compound	symmetry	case	theory	remark	result
In-Ga-Zn oxide (amorphous, 3:2:1 metal atomic ratio)	-	O atom (neighbours Ga at 1.80 Å (which has 4 O), In at 2.10 Å (5 O), In at 2.16 Å (6 O)), defect-free, quenched sample 6	HSE06 ΔSCF on r²SCAN geometries	not checked against measurements; a learned potential made the glass	oxygen 1s core-level binding energy minus its mean value in the film without defects 0.19 eV
SiO2 on (111)-oriented Si	-	O atom (bonded to 1 H at 0.99 Å and 2 Si at 1.75 to 1.86 Å; bonded to the added H; 0.9 Å into the amorphous SiO2 from the interface) at interstitial H (charge +1; 1.4 Å into the amorphous SiO2 from the interface) in a stack	PBEsol ΔSCF on HSE06 geometries	atoms' shifts narrowly missed their lab check; one small model of the interface	O 1s chemical shift relative to the same atom in the absence of the defect 3.00 eV; O 1s chemical shift due to initial-state effects, relative to the same atom in the defect-free system 2.84 eV; screening part of the defect-induced O 1s core-level shift (same atom, with vs. without the defect) 0.16 eV
non-crystalline In-Ga oxide of metal composition In:Ga = 1:1	-	O atom (of a hydroxyl; neighbours In at 2.14 Å (which has 5 O), In at 2.19 Å (5 O), In at 2.34 Å (5 O); H at 1.020 Å; 1.02 Å from the defect) at interstitial H (charge -1; as a hydroxyl; nearest metals Ga at 2.5 Å, In at 2.5 Å, In at 2.7 Å, In at 2.7 Å and In at 2.8 Å)	HSE06 ΔSCF on r²SCAN geometries	a learned potential made the glass; it may ionize in a larger cell; metals trap two of the electrons, and in HSE06 such forms are almost never as stable as charge +1; includes a lasting rearrangement of the glass; without the cell's charged background, about 0.2 eV higher per unit of positive charge	oxygen 1s core-level binding energy minus its mean value in the film without defects 0.98 eV
a-HfO2-coated a-In3GaZn2O8	-	O atom (bonded to 3 Ga at 1.87 to 2.00 Å and 1 Zn at 2.29 Å; 2.5 Å from the defect's centre; 4.9 Å into the amorphous In3GaZn2O8 from the interface) at an O vacancy with added F (charge +1; 2.8 Å into the amorphous In3GaZn2O8 from the interface) in a stack	HSE06 ΔSCF	atoms' shifts narrowly missed their lab check; one small model of the interface	O 1s chemical shift relative to the same atom in the absence of the defect 0.74 eV
CaF2	Fm-3m	O on F's site next to Y on Ca's site, charge 0, atom: O with 1 Y at 2.09 Å and 3 Ca at 2.30 Å, part of the defect	PBEsol ΔSCF on r²SCAN geometries	such values missed their lab check	O 1s core-level shift with respect to O_F in the -1 charge state 1.25 eV
a-Al2O3-coated a-InGaZn4O7	-	O atom (bonded to 3 Al at 1.92 to 2.09 Å and 1 In at 2.04 Å; bonded to the added In; 1.9 Å into the amorphous Al2O3 from the interface) at In on Al's site (charge 0; 2.1 Å into the amorphous Al2O3 from the interface) in a stack	HSE06 ΔSCF	atoms' shifts narrowly missed their lab check; one small model of the interface	ΔE_B(O 1s) referenced to the average line position inside the a-Al2O3 layer without the defect -0.56 eV
orthorhombic Hf0.5Zr0.5O2 between W(001) electrodes with 6.0 more O per nm²	-	O atom (bonded to 2 Zr at 2.11 to 2.18 Å and 1 W at 2.11 Å; 1.8 Å from the defect's centre; 2.0 Å into the orthorhombic Hf0.5Zr0.5O2 from the electrode's outer plane that the polarization points towards) at an O vacancy (2.1 Å into the orthorhombic Hf0.5Zr0.5O2 from the electrode's outer plane that the polarization points towards) in a stack	r²SCAN ΔSCF	atoms' shifts narrowly missed their lab check; one small model of the interface; the stack has a lower, rebuilt form	O 1s chemical shift relative to the same atom in the absence of the defect 0.41 eV
amorphous Al2O3 on bixbyite In2O3(001)	-	O atom (bonded to 1 W at 1.76 Å and 1 In at 2.25 Å with an angle of 146°; bonded to the added W; 0.6 Å into the bixbyite In2O3 from the interface) at W on In's site with added H (charge +4; at the interface) in a stack	r²SCAN ΔSCF on HSE06 geometries	atoms' shifts narrowly missed their lab check; one small model of the interface; includes a wider rearrangement of the stack; a final state kept from drawing electrons into an empty level	O 1s chemical shift relative to the same atom in the absence of the defect 2.48 eV
fluorinated bixbyite In2O3(111), with 3.4 bridging F per nm²	-	O atom (in CHO2; bonded to C, and to In of the surface; one of 2 alike) of reacted HCOOH (split into CHO2 (on In) and H (on O)), coverage 0.56 per nm²	HSE06 ΔSCF on r²SCAN+rVV10 geometries	not checked against measurements; other products may be lower	chemical shift ΔE_b of the oxygen 1s binding energy relative to oxygen bonded to carbon in HCOOH vapour -1.28 eV
monoclinic HfO2	P21/c	F on O's site next to La on Hf's site, charge -2, on the O site with 3 Hf at 2.04 to 2.14 Å, atom: O with 2 Hf at 1.98 to 2.07 Å and 1 La at 2.23 Å, 2.2 Å from the defect	r²SCAN ΔSCF	such values missed their lab check	O 1s binding energy shift with respect to the corresponding site in the pristine bulk -0.79 eV; O 1s XPS chemical shift vs. the mean of all oxygen sites in the defect-free crystal -1.04 eV; O 1s initial-state CLS vs. the equivalent site in defect-free bulk -0.73 eV; final-state term of the O 1s CLS (referenced to the equivalent site in the defect-free bulk) -0.06 eV
non-crystalline In-Ga oxide of metal composition In:Ga = 1:2	-	O atom (of a hydroxyl; neighbours Ga at 1.96 Å (which has 5 O), In at 2.17 Å (6 O), In at 2.64 Å (7 O); H at 1.000 Å; 1.0 Å from the defect) at an O vacancy holding two H (charge +2; as one H on metal and a hydroxyl; the missing O was bonded to 1 In and 2 Ga; nearest metals Ga at 1.9 Å, In at 2.2 Å, Ga at 2.5 Å, Ga at 2.8 Å and Ga at 3.6 Å)	r²SCAN ΔSCF	a learned potential made the glass; without the cell's charged background, about 0.2 eV higher per unit of positive charge	oxygen 1s core-level binding energy minus its mean value in the film without defects 0.88 eV
In-Ga-Zn oxide (amorphous, 1:4:1 metal atomic ratio)	-	O atom (of a hydroxyl; neighbours In at 2.08 Å (which has 5 O), Ga at 2.13 Å (5 O), In at 2.36 Å (6 O); H at 0.965 Å; 0.97 Å from the defect) at interstitial H (charge -1; as a hydroxyl; nearest metals Ga at 2.5 Å, Ga at 2.7 Å, In at 2.7 Å, In at 2.7 Å and Zn at 2.8 Å)	r²SCAN ΔSCF	a learned potential made the glass; metals trap two of the electrons, and in HSE06 such forms are almost never as stable as charge +1; includes a lasting rearrangement of the glass; without the cell's charged background, about 0.2 eV higher per unit of positive charge	oxygen 1s core-level binding energy minus its mean value in the film without defects 1.24 eV
a-HfO2-coated a-InGaZnO4	-	O atom (bonded to 1 H at 0.96 Å, 1 Zn at 2.15 Å and 2 In at 2.24 to 2.35 Å; bonded to the added H; 4.9 Å into the amorphous InGaZnO4 from the interface) at a Ga vacancy with added 2 H (charge -1; 4.0 Å into the amorphous InGaZnO4 from the interface) in a stack	PBEsol ΔSCF on HSE06 geometries	atoms' shifts narrowly missed their lab check; one small model of the interface; includes a wider rearrangement of the stack; the passivant doesn't stay bonded at the defect	O 1s chemical shift relative to the same atom in the absence of the defect 2.06 eV; O 1s chemical shift due to initial-state effects, relative to the same atom in the defect-free system 1.28 eV; screening part of the defect-induced O 1s core-level shift (same atom, with vs. without the defect) 0.78 eV
α-cristobalite SiO2(101) with 4.9 Si-H per nm²	-	O atom (in C5H9O2; bonded to H and C; donating an H bond to O) of reacted acetylacetone (enol) (turned into C5H9O2 (with H from the slab, on Si)), coverage 0.61 per nm²	HSE06 ΔSCF on r²SCAN+rVV10 geometries	not checked against measurements; other products may be lower	O 1s XPS chemical shift vs. O bonded to H and C in gaseous acetylacetone -0.63 eV
ZrSiO4	I41/amd	H_i–V_Zr, charge -3, atom: O with 1 H at 0.98 Å, 1 Si at 1.64 Å and 1 Zr at 2.27 Å, 1.0 Å from the defect	r²SCAN ΔSCF	such values missed their lab check	ΔE_B(O 1s) relative to the perfect crystal 1.03 eV; initial-state term of ΔE_B(O 1s) (defective minus perfect crystal) 0.30 eV; final-state contribution to the O 1s core-level shift relative to the perfect crystal 0.73 eV
wurtzite BeO	-	Li_Be–B_Be, charge 0, atom: O with 1 B at 1.45 Å, 2 Be at 1.66 to 1.67 Å and 1 Li at 1.86 Å, 1.4 Å from the defect	HSE06 ΔSCF on r²SCAN geometries	such values missed their lab check	ΔE_B(O 1s) relative to the perfect crystal 0.41 eV